{"formula": "ordered Mo₀.₅W₀.₅N", "sg": "P3m1", "xc": "DFT-r2SCAN", "DOS within ~0.4 eV of EF [states/eV per atom]": 0.434}
{"formula": "ordered NbWS₀.₅Se₃.₅", "sg": "Pm", "xc": "DFT-PBE", "DOS within ~0.4 eV of EF [states/eV per atom]": 0.441}
{"formula": "Fe₂PtNi₅", "sg": "Pmm2", "case": "[001] axis strained uniaxially by +2%", "xc": "DFT-PBEsol", "DOS within ~0.4 eV of EF [states/eV per atom]": 0.910, "near-EF spin polarization [%]": -54.83, "largest local spin magnetic moment μ_spin [μ_B]": 2.915, "elastic strain energy [meV per atom]": 2.541, "axial stress under uniaxial loading (tensile positive) [GPa]": 3.659}
{"formula": "TiSiGe", "sg": "Pnma", "xc": "DFT-PBEsol", "DOS within ~0.4 eV of EF [states/eV per atom]": 0.575}
{"formula": "Cu3Mn", "sg": "Pmmm", "case": "-1.5% biaxial strain in the (001) plane", "xc": "DFT-PBEsol", "DOS within ~0.4 eV of EF [states/eV per atom]": 0.629, "largest local spin magnetic moment μ_spin [μ_B]": 3.204, "elastic strain energy [meV per atom]": 4.893, "average of the two in-plane principal stresses (tension taken as positive) [GPa]": -4.086}
{"formula": "RuCo₂NiSi₈", "sg": "C2/m", "case": "(010) in-plane biaxial strain of -0.5%", "xc": "DFT-PBE", "remark": "doubtful: the average over energy may be far from the value at the Fermi level itself, and can even change the other way", "DOS within ~0.4 eV of EF [states/eV per atom]": 0.370}
{"formula": "Ta₂As₃", "sg": "Pnma", "xc": "DFT-PBE", "DOS within ~0.4 eV of EF [states/eV per atom]": 0.474}
{"formula": "Nb₃WO₈", "sg": "P2/m", "case": "at p = 20 GPa", "xc": "LAK", "DOS within ~0.4 eV of EF [states/eV per atom]": 0.370}
{"formula": "HfTi7Si7Ge", "sg": "Pm", "case": "at 3 GPa", "xc": "MS2", "DOS within ~0.4 eV of EF [states/eV per atom]": 0.353}
{"formula": "Mo2Nb4C3N3", "sg": "P3m1", "xc": "DFT (LDA)", "DOS within ~0.4 eV of EF [states/eV per atom]": 0.325}
{"formula": "PbSi₇C₄Ge₄", "sg": "P3m1", "xc": "DFT (LDA)", "DOS within ~0.4 eV of EF [states/eV per atom]": 0.256}
{"formula": "TaSbSe₅", "sg": "Cmcm", "xc": "DFT-PBEsol", "DOS within ~0.4 eV of EF [states/eV per atom]": 0.365}
{"formula": "Ru3NiRh2Al6", "sg": "Cmmm", "xc": "DFT (LDA)", "DOS within ~0.4 eV of EF [states/eV per atom]": 0.432}
{"formula": "Fe₇Co₄Pt₃", "sg": "P4/mmm", "case": "at the lattice parameters of Fe₇Co₄Mn₃", "xc": "DFT-PBE", "DOS within ~0.4 eV of EF [states/eV per atom]": 0.943, "near-EF spin polarization [%]": -59.19, "largest local spin magnetic moment μ_spin [μ_B]": 2.893}
{"formula": "TiVO₄", "sg": "P2₁/c", "xc": "revTPSS", "DOS within ~0.4 eV of EF [states/eV per atom]": 0.400, "near-EF spin polarization [%]": 96.35, "largest local spin magnetic moment μ_spin [μ_B]": 0.951}
{"formula": "Ca₂IrO₄", "sg": "Cmce", "xc": "optB88-vdW", "DOS within ~0.4 eV of EF [states/eV per atom]": 0.502}
{"formula": "Au₅Ni₃Sn₈", "sg": "P3̄m1", "xc": "DFT-r2SCAN", "DOS within ~0.4 eV of EF [states/eV per atom]": 0.378}
{"formula": "Lu₂ScIn₉", "sg": "P3̄m1", "case": "(112̄0) in-plane biaxial strain of -1.6%", "xc": "DFT-PBE", "DOS within ~0.4 eV of EF [states/eV per atom]": 0.439, "average of the two in-plane principal stresses (tension taken as positive) [GPa]": -1.561}
{"formula": "ordered W₀.₅Mo₀.₅B₂", "sg": "P3̄m1", "case": "(0001) in-plane biaxial strain of +2.4%", "xc": "DFT-PBE", "DOS within ~0.4 eV of EF [states/eV per atom]": 0.283}
{"formula": "TiRuWN3", "sg": "Pm", "case": "on the lattice of TiTaWN3", "xc": "DFT-r2SCAN", "DOS within ~0.4 eV of EF [states/eV per atom]": 0.413}
{"formula": "ZrTaAlC", "sg": "P3m1", "xc": "DFT-PBEsol", "DOS within ~0.4 eV of EF [states/eV per atom]": 0.362}
{"formula": "Cu3Au-type ZnPt₃", "xc": "WC", "DOS within ~0.4 eV of EF [states/eV per atom]": 0.800}
{"formula": "Ti₁₂In₂GaSn", "sg": "P6̄m2", "xc": "optB88-vdW", "DOS within ~0.4 eV of EF [states/eV per atom]": 1.145}
{"formula": "Ag5InBiO6", "sg": "P312", "xc": "WC", "DOS within ~0.4 eV of EF [states/eV per atom]": 0.166}
{"formula": "Lu2CoRu5B4", "sg": "Cmmm", "case": "+2% biaxial strain in the (010) plane", "xc": "DFT (LDA)", "DOS within ~0.4 eV of EF [states/eV per atom]": 0.682}
{"formula": "W2Mo5CrN8", "sg": "Pm", "xc": "MS2", "DOS within ~0.4 eV of EF [states/eV per atom]": 0.388}
{"formula": "Y₂CoZn₄Pb₄", "sg": "Pmm2", "case": "(010) in-plane biaxial strain of +2%", "xc": "DFT (LDA)", "DOS within ~0.4 eV of EF [states/eV per atom]": 0.511}
{"formula": "Mo5Ge3", "sg": "I4/mcm", "xc": "DFT-PBEsol", "DOS within ~0.4 eV of EF [states/eV per atom]": 0.683}
{"formula": "Tl₆Sb₅Bi", "sg": "P4̄m2", "case": "at the lattice parameters of In₆Sb₅Bi", "xc": "optB88-vdW", "remark": "doubtful", "DOS within ~0.4 eV of EF [states/eV per atom]": 0.187}
{"formula": "NbW3Se8", "sg": "Pmm2", "case": "-2% biaxial strain in the (010) plane", "xc": "PBE+D3(BJ)", "remark": "doubtful", "DOS within ~0.4 eV of EF [states/eV per atom]": 0.285}
{"formula": "spinel ZnNi₂O₄", "case": "(111) in-plane biaxial strain of -1%", "xc": "DFT-PBEsol", "DOS within ~0.4 eV of EF [states/eV per atom]": 0.535, "near-EF spin polarization [%]": 80.74, "largest local spin magnetic moment μ_spin [μ_B]": 0.773, "elastic strain energy [meV per atom]": 1.973, "average of the two in-plane principal stresses (tension taken as positive) [GPa]": -3.055}
{"formula": "CaNi₄O₈", "sg": "R3̄m", "xc": "DFT-PBE", "remark": "doubtful", "DOS within ~0.4 eV of EF [states/eV per atom]": 0.495, "near-EF spin polarization [%]": 35.64}